Computed values

According to HSE06-D3(BJ)//r2SCAN+rVV10, the etch step COF2(g) → COF (on 1 Al and 1 O) + F (on 1 Al), with the surface's O-Al parted (COF2 breaking its C-F bond) on unpassivated surface of amorphous Al₂O₃ (A_cell = 1.11 nm²) (remark: not checked against measurements; one patch of a glass that a learned potential made; the path starts from an adduct; the saddle covers only a later part of the step; the saddle covers only part of the step) has a reverse activation barrier of 0.16 eV. According to r2SCAN, O vacancy in the vicinity of the a-SiO₂/a-La₂O₃ interface (6.0 Å deep in the a-SiO₂ layer measured from interface 1, bonded to 2 Si) (remark: one site in one model; a metastable level in HSE06; the same calculation in HSE06 missed its lab check) has a (-1/-2) charge transition level above the VBM of amorphous La₂O₃ of 3.63 eV. According to r2SCAN, selenium-doped silicon (Fd-3m) with a substitutional dopant concentration of 7.7×10²⁰ cm⁻³ (1.56 at.%) (periodic dopants in the neutral charge state, lattice vectors of the r2SCAN-relaxed undoped host, spin-orbit effects omitted) (remark: not checked against measurements; its carriers are neither clearly free nor bound; the conduction band edge is ill-defined) has a shift of the lowest split CBM level upon doping of -0.233 eV, a CB-edge spectral weight in the lowest split level of 57 %, an energy of the second-lowest split conduction-band-edge level in the doped crystal relative to the undoped edge of 0.030 eV, a spectral weight of the second-lowest sublevel of the split CBM of 21 %, a doping-induced shift of the third-lowest sublevel of the split conduction band edge of 0.292 eV and a spectral weight of the third-lowest level of the split bottom of the conduction band of 19 %. According to ωB97M-V//r2SCAN+rVV10, the reaction O-H* + O-GeI3* → (O)2GeI2* + HI (later ligand exchange; following O-H* + GeI4 → O-GeI3* + HI; the grafted Ge is bonded to one O of the surface) on amorphous SiO2 with 4.1 OH per nm² (1.45 nm² cell) (remark: not checked against measurements; one patch of a glass that a learned potential made) has an energy change of reaction, final state = separated products of 1.03 eV, an energy of reaction to the adsorbed products (desorption not included) of 0.67 eV and a product desorption energy of 0.35 eV. According to ωB97X-D3(BJ), the transition state of the gas-phase ligand exchange GeH3Cl + AlH3 → GeH4 + AlH2Cl (singlet path) has a length of the developing aluminum–chlorine bond of 2.27 Å and a Mayer bond order of the developing aluminum–chlorine bond of 0.67. According to r2SCAN, interstitial Be at the perfect 60° dislocation in Si (silicon) (Fd3̄m, cubic) (Burgers vector 1/2⟨110⟩, line along ⟨110⟩, glide plane (111), core structure: glide set, with a 5/7 ring and its core atoms paired along the line, one defect per 15.4 Å of line) (remark: this method missed its lab check) has a segregation energy to the dislocation with E_F at VBM + 0.21 eV, sign chosen so that positive means attraction of 1.17 eV and a segregation energy to the dislocation with E_F at VBM + 0.34 eV, sign chosen so that positive means attraction of 1.30 eV. According to r2SCAN+rVV10//rev-vdW-DF2, the reaction AlH(dmap)* → Al(dmap)* + H* on Al/Cu-terminated η2-CuAl(001) (axes b < c < a) (dmap: 1-dimethylamino-2-propoxide) (remark: the same calculation in rev-vdW-DF2 missed its lab check) has an activation barrier relative to the adsorbed reactant of 0.70 eV. At the DLPNO-CCSD(T)/CBS//B3LYP-D4 plus ωB97M-V/SMD solvation level, the Si-H bond of Si(SiH₃)F₂-H, a cluster model of Si, cleaved in water by F⁻ with NH₄⁺ (reactants plus 3 explicit H2O, preformed etchant complex conc. 1 M, associative mechanism) (remark: this method missed its lab check) shows an activation free energy at 25 °C (largest rise from the reactants or any earlier minimum, on or off the pathway) of 99.1 kJ mol⁻¹ and a log10 of the per-bond transition state theory rate in s⁻¹ at 25 °C with 1 M preformed etchant complex of -4.6. According to RPBE//rev-vdW-DF2, the reaction Rh(CH2CHCH2)3* + H* → Rh(CH2CHCH2)2* + CH3CHCH2* on Rh(111) (remark: the barrier may be far too high, as the path may not begin at the reactant's lowest pose; only an estimate, as no saddle converged) has an activation energy E_a (reference: reactants adsorbed separately) of 0.06 eV. At the RPBE//r2SCAN+rVV10 level, the reaction CH3(g) + H* → CH4(g) (abstraction by a radical) at a surface N adatom on H-covered InN(0001)-2×2 with N adatoms (1.30 nm² cell) (remark: r2SCAN+rVV10 missed its lab check on barriers; a higher saddle may lie on the way; an electron probably moves on adsorption; the barrier may be largely the molecule's release from another site; the surface has already gained unpaired spins) shows a surface reaction barrier from the adsorbed reactant, E_act of 0.78 eV. At the ωB97X-D3(BJ) level, gaseous Hf(CH3C(O)O)I3 shows a total dipole moment of 4.49 D. According to rev-vdW-DF2, the reaction Ni(CH2CHCH2)(Cp)* → Ni(CH2CHCH2)* + (Cp)* on Si-terminated NiSi2(111) precovered with 5.2 I per nm² (slab cell with a surface area of 1.15 nm²) (remark: this method missed its lab check on clean surfaces' barriers; DFT didn't follow the whole path; it binds differently on the clean surface; the clean surface's value is doubtful) has a difference in gas-referenced transition-state energy between the covered and clean surfaces (covered − clean) of 1.26 eV. According to binary-encounter-Bethe (BEB) theory on Hartree-Fock orbitals with an ωB97M-V threshold, gaseous TaCl4(hfac) (name: tetrachloro(hexafluoroacetylacetonato)tantalum) (remark: not checked against measurements) has an ionization rate constant K_iz for Maxwellian electrons at T_e = 2 eV of 2.5e-16 m³/s, an ionization rate constant K_iz for Maxwellian electrons at T_e = 3 eV of 2.7e-15 m³/s, an ionization rate constant K_iz for Maxwellian electrons at T_e = 5 eV of 2.3e-14 m³/s and an ionization rate constant K_iz for Maxwellian electrons at T_e = 10 eV of 1.5e-13 m³/s. At the r2SCAN level, the Ti_Si–P_Si pair in 4H-silicon carbide (4H phase, q = +1, Si lattice site with 4 Si–C distances of 1.88–1.89 Å) shows a Bader charge of one C atom 3.4 Å from the defect center (higher value of the 2 types at that distance) of -2.50 e, a Q_Si (Bader, single atom at r = 3.5 Å from the defect centre) of 2.74 e, a Si Bader charge (mean of 3 atoms, 4.1 Å from defect centre) of 2.73 e and a Q_Si (Bader, single atom at r = 4.6 Å from the defect centre) of 2.74 e. According to LDA, antipolar o-HfO₂ (Pbca) with Ti substituted at 12.5% of the cation sites (epitaxially strained to the (111) plane of the polar phase at 0% biaxial strain, in its own lowest-energy orientation, single Hf₂₈Ti₄O₆₄ SQS) (remark: not checked against measurements) has a shortest edge length of the pseudo-cubic unit cell of 4.916 Å, a second-longest pseudocubic lattice parameter of 4.970 Å and a length of the longest pseudocubic cell edge of 5.151 Å. At the r2SCAN with HSE06 band edges level, the Asᵢ defect in zircon-type hafnium silicate (each chemical potential set to the energy per atom of the pure element) (remark: a lower state may be missing; not checked against measurements) shows a defect formation energy at mid-gap of 8.42 eV and a favoured charge state with the Fermi energy at the middle of the band gap of 1 e.